Calculated properties

HfW2ZrSi4 in Pm
functional: DFT-r2SCAN
average distance from the Zr site to its 7 nearest neighbors: 2.737 Å